Within PBEsol on HSE06 geometries, a vanadium interstitial defect in zinc-blende Si0.5Ge0.5 (an ordered alloy, charge +2, spin 3/2, about Td symmetry, nucleus: Ge with 4 Si at 2.39 to 2.40 Å, 4.91 Å from the atom with the most spin, mean of 4 alike) (remark: the isotropic part lacks core polarization) is found to have a ⁷³Ge isotropic HF parameter a of -3.20 MHz and an anisotropic ⁷³Ge hyperfine coupling constant b (A∥ = a + 2b) of -0.45 MHz.
Within PBEsol on HSE06 geometries, Fe on a lattice site (Fe_Ge) in diamond-cubic germanium in Fd-3m (at the measured lattice, charge -2, spin 2, about D2d symmetry, nucleus: Ge with 1 Fe at 2.40 Å and 3 Ge at 2.44 to 2.45 Å, 2.4 Å from the atom with the most spin, mean of 4 alike) (remark: another electronic state than HSE06's; the isotropic part lacks core polarization) is found to have a ⁷³Ge isotropic HF parameter a of -4.67 MHz and an anisotropic ⁷³Ge hyperfine coupling constant b (A∥ = a + 2b) of -0.31 MHz.
Within HSE06, Tc on Ge's site in rutile GeO2 in P42/mnm (charge +2, spin 1/2, about D2h symmetry, nucleus: Ge with 6 O at 1.85 to 1.99 Å, 3.5 Å from the atom with the most spin, mean of 4 alike) (remark: the isotropic part lacks core polarization) is found to have a ⁷³Ge isotropic HF parameter a of -3.30 MHz and an anisotropic ⁷³Ge hyperfine coupling constant b (A∥ = a + 2b) of -0.33 MHz.
Within DD-PBE0 on HSE06 geometries, a N vacancy complexed with a Ge dopant on an Al site (V_N–Ge_Al) in wurtzite aluminium nitride (charge -3, spin 1/2, about Cs symmetry, nucleus: Ge with 3 Al at 2.34 to 2.37 Å, part of the defect and with the most spin) (remark: the isotropic part lacks core polarization) is found to have a ⁷³Ge isotropic HF parameter a of -368 MHz and an anisotropic ⁷³Ge hyperfine coupling constant b (A∥ = a + 2b) of -15.5 MHz.